Compound & Space group & System & Method & Remark & Formation energy [eV] \\
\hline
Ge$_4$Si$_{11}$C & Cm, #8 & neutral Si vacancy (V$_{\mathrm{Si}}$) (site 5 of 11), 32-atom host supercell, chemical potentials taken from the elemental phases & DFT-LDA & doubtful: it includes the strain energy of another functional's geometry & 3.07 \\
Ag$_8$Sc & I4/mmm, #139 & neutral Ag vacancy (V$_{\mathrm{Ag}}$) (next to 11 Ag and 1 Sc), 27-site supercell, μ_Ag at the Ag-rich limit & DFT (PBEsol) & - & 0.90 \\
HgCd$_2$S$_3$ & P6$_3$mc, #186 & neutral H interstitial defect (H$_{\mathrm{i}}$), 36-atom host supercell, chemical potentials taken from the elemental phases & PBEsol+D3(BJ) & doubtful: it includes the strain energy of another functional's geometry & 0.91 \\
strontium orthostannate (Sr$_2$SnO$_4$) & Pbam, #55 & neutral interstitial Sr (Sr$_{\mathrm{i}}$), 28-atom host supercell, chemical potentials taken from the elemental phases & DFT-LDA & doubtful: it includes the strain energy of another functional's geometry & 2.30 \\
GaAuCa$_2$ & P4/mmm, #123 & neutral Ga vacancy (V$_{\mathrm{Ga}}$), 32-atom host supercell, chemical potentials taken from the elemental phases & SevenNet-0 (machine-learned potential) & - & 0.69 \\
AlCd$_2$AgSe$_4$ & I-42m, #121 & neutral Al vacancy (V$_{\mathrm{Al}}$), 32-atom host supercell, chemical potentials taken from the elemental phases & HSE06 hybrid DFT & doubtful: it includes the strain energy of another functional's geometry & 6.33 \\
Si2CGe & Pmm2 & neutral Si vacancy (site 5 of 6), 48-atom cell, from the pure elements & r2SCAN meta-GGA & - & -0.38 \\
Pd4Au3Al & I4/mmm & neutral Pd vacancy, 32-atom cell, from the pure elements & PET-OMAD-S (machine-learned potential) & - & 1.31 \\
Zn$_5$MgO$_6$ & C2/m, #12 & neutral Mg antisite on the Zn site (Mg$_{\mathrm{Zn}}$) (site 1 of 3), 36-atom host supercell, chemical potentials taken from the elemental phases & TM & doubtful: it includes the strain energy of another functional's geometry & -2.92 \\
Bi$_2$Sn$_6$Pd & P31m, #157 & neutral Bi vacancy (V$_{\mathrm{Bi}}$), 27-atom host supercell, chemical potentials taken from the elemental phases & SevenNet-l3i5 (machine-learned potential) & - & 0.26 \\
MnYSi & Pnma, #62 & neutral Y vacancy (V$_{\mathrm{Y}}$), 24-atom host supercell, chemical potentials taken from the elemental phases & HSE06 hybrid DFT & doubtful: it includes the strain energy of another functional's geometry & 3.07 \\
Sn$_2$Pd$_4$ScMg & R-3m, #166 & neutral Mg antisite on the Sc site (Mg$_{\mathrm{Sc}}$), 32-atom host supercell, chemical potentials taken from the elemental phases & r2SCAN meta-GGA & - & 0.88 \\
In2PAs & Cm & neutral As vacancy (site 3 of 4), 32-atom cell, from the pure elements & r²SCAN+SOC & doubtful: it includes the strain energy of another functional's geometry & 2.97 \\
Ca2AgIn & Fm-3m & neutral In-on-Ag antisite, 32-atom cell, from the pure elements & PET-MAD-S 1.6 (machine-learned potential) & - & -0.59 \\
MnBaS$_2$O$_8$ & R-3, #148 & neutral Mn antisite on the S site (Mn$_{\mathrm{S}}$), 36-atom host supercell, chemical potentials taken from the elemental phases & DFT (PBEsol) & doubtful: the cell isn't fully relaxed & 0.75 \\
YCu2Sb2S2O4 & I4/mmm & neutral Cu vacancy, 44-atom cell, from the pure elements & r²SCAN+D3(BJ)-ATM+SOC & doubtful: it includes the strain energy of another functional's geometry & 1.03 \\
Ta5W2VC8 & Cm & neutral Ta vacancy (site 1 of 5), 48-atom cell, from the pure elements & r²SCAN+SOC & - & 3.64 \\
ordered YSc$_{1.5}$Al$_{0.5}$N$_3$ & Pm, #6 & neutral N vacancy (V$_{\mathrm{N}}$) (site 3 of 6), 24-atom host supercell, chemical potentials taken from the elemental phases & HSE06 hybrid DFT & doubtful: it includes the strain energy of another functional's geometry & 3.68 \\
BiPt$_{12}$Mg$_3$ & P4/mmm, #123 & neutral Pt vacancy (V$_{\mathrm{Pt}}$) (site 1 of 5), 32-atom host supercell, chemical potentials taken from the elemental phases & PET-OMAD-S (machine-learned potential) & - & 1.80 \\
Al$_3$Cu$_2$RhZr$_3$ & P31m, #157 & neutral Al vacancy (V$_{\mathrm{Al}}$), 27-atom host supercell, chemical potentials taken from the elemental phases & AM05 & doubtful: it includes the strain energy of another functional's geometry & 3.21 \\
BiPdTi$_6$ & Pm-3, #200 & neutral Ti vacancy (V$_{\mathrm{Ti}}$), 32-atom host supercell, chemical potentials taken from the elemental phases & HSE06 hybrid DFT & doubtful: it includes the strain energy of another functional's geometry & 2.28 \\
V$_3$NbO$_8$ & Pm, #6 & neutral O vacancy (Vac$_{\mathrm{O}}$) (site 8 of 8), 24-atom host supercell, chemical potentials taken from the elemental phases & DFT (PBEsol) & - & 4.86 \\
Ga$_3$AuNi$_4$ & P4/mmm, #123 & neutral Ga vacancy (V$_{\mathrm{Ga}}$) (site 3 of 3), 32-atom host supercell, chemical potentials taken from the elemental phases & r2SCAN meta-GGA & - & 1.50 \\
ordered Rb$_{0.5}$K$_{0.5}$TlCl$_2$ & P2/m, #10 & neutral interstitial Cl (Cl$_{\mathrm{i}}$), 32-atom host supercell, chemical potentials taken from the elemental phases & HSE06 hybrid DFT & - & 1.16 \\